First-principles data

LiNbFe2P2 (space group Pmma) | DFT (r2SCAN) | total magnetic moment per atom 0.0 μ_B/atom
Ge2ReO6 (space group P-31m) | r2SCANh | total magnetic moment per atom 0.0 μ_B/atom